[r2SCAN-L] cubic intermetallic TiNbWAl (F-43m, #216): density of states within about 0.4 eV of the Fermi level = 0.606 states/eV per atom
[r2SCAN meta-GGA] orthorhombic intermetallic BaZn5 (Cmcm, #63), zinc-site gallium (site 2 of 3), 1-in-20 replacement: density of states within about 0.4 eV of the Fermi level = 0.336 states/eV per atom
[r2SCAN meta-GGA] monoclinic Ba3Sr2CaPd3Ag3 (C2, #5): mean distance from Sr to its 7 nearest neighbours = 3.332 Å, mean distance from Ca to its 7 nearest neighbours = 3.274 Å
[PET-OMat-S (machine-learned potential)] rhombohedral Sb4Te3 (R-3m, #166), antimony-site chromium (3-fold site), 1-in-16 replacement: substitution energy = 1.25 eV
[vdW-DF3-opt1] orthorhombic BaCu2S2(001) slab, slab thickness = 20.4 Å (remark: doubtful: it includes the strain energy of another functional's geometry): surface energy = 0.81 J/m²
[MACE-MPA-0 (machine-learned potential)] Heusler TiCo2Al, titanium-site zirconium, 1-in-8 replacement: substitution energy = 0.58 eV
[r2SCAN meta-GGA] BaScB2O6 (R-3), C substituting for B, 1 in 8: lattice constant a = 5.174 Å, lattice constant c = 16.83 Å, mean distance from the doped site to its 3 nearest neighbours = 1.281 Å, change in volume per atom = -0.614 %
[DFT (PBEsol)] cubic intermetallic CrFe4Rh (F-43m, #216), rhodium-site palladium, 1-in-4 replacement (remark: doubtful): lattice constant a = 6.523 Å, mean distance from the doped site to its 16 nearest neighbours = 2.744 Å, change in volume per atom = 0.636 %
[DFT (PBEsol)] monoclinic yttrium scandium titanium oxide YScTi2O7 (C2, #5), oxygen-site nitrogen (site 3 of 4), 7.14% N doping: net spin moment of the cell = 1 μB, largest spin moment on one atom = 0.505 μB
[optPBE-vdW] hexagonal intermetallic MgPd2Ga (P6_3/mmc, #194), gallium-site aluminum, 1-in-8 replacement: density of states within about 0.4 eV of the Fermi level = 0.392 states/eV per atom
[PET-OMAD-S (machine-learned potential)] tetragonal hafnium zirconium niobium nitride Hf2ZrNbN4(100) slab (I-4m2, #119), slab thickness = 4.5 Å: surface energy = 1.31 J/m²
[r2SCAN meta-GGA] ZrMoGe (Pnma), (100) surface, 7.0 Å film: calculated band gap = 0.00 eV